{"compound": "Ca2Zn2Bi3", "space_group": "C2/m", "system": "(10-1) surface, ending in Bi over Zn", "method": "r2SCAN+rVV10", "perpendicular relaxation of the outermost bismuth atoms away from the slab's central plane [angstrom]": -0.04}